Na3Ni2FeO6 [C2/m] was studied in r2SCAN+U, where its conduction-band density-of-states effective mass equals 3.6 mₑ, its effective density of states in the conduction band at 300 K equals 1.7e+20 cm⁻³, its spacing of the two lowest conduction bands in the spin channel of the CBM equals 0.45 eV, its hole effective mass equals 7.7 mₑ, its DOS effective mass m*_DOS (holes) equals 10 mₑ and its effective valence band density of states (300 K) equals 8.1e+20 cm⁻³.